Calculated properties

[r²SCAN+rVV10] rhombohedral Rb2HgHfI6 (space group R-3): energy above the convex hull = 84 meV per atom, cohesive energy (E_coh) = 2.95 eV atom⁻¹, volumetric mass density = 5.05 g/cm^3, ΔHf (incl. SOC) = -1.146 eV atom⁻¹
[r2SCAN meta-GGA] monoclinic Zr2Pd2Al (space group C2/c) (remark: metallic, and in good metals electrons carry most of the heat): bulk-to-shear modulus ratio = 3.57, longitudinal sound velocity vL = 5.04 km s⁻¹, transverse elastic wave velocity vt = 2.27 km s⁻¹, average acoustic velocity = 2.56 km s⁻¹, θ_Debye = 291 K, κL,min = 0.77 W/(m K)
[r2SCAN meta-GGA] monoclinic La8ZnIn2 (space group C2/m): In NQCC (absolute value) = 107 MHz, highest In NQR frequency = 17.1 MHz
[r²SCAN+rVV10] C13H10N2O2 (space group P-1): cell volume per atom = 10 Å^3/atom
[r2SCAN meta-GGA] Ca2HoTaO6 (space group P21/c): energy separation ΔE to the next valence band = 0.00 eV
[r2SCAN meta-GGA] β-Li5AlO4: electron m* (∥ b) = 0.55 m0, effective mass of electrons along the crystallographic c axis = 0.60 m0, electron effective mass along a = 0.64 m0
[r2SCAN meta-GGA] Zr4InPN2 (space group P-6m2): volume-normalised absorption cross-section of a small spherical particle in water over 400–700 nm = 14 μm²/μm³, volume-normalised absorption cross-section of a small spherical particle in water over 700–1350 nm = 4.8 μm²/μm³
[r²SCAN+U] orthorhombic GeVO4 (space group Cmmm): V NQCC (absolute value) = 11.8 MHz, highest V NQR frequency = 2.53 MHz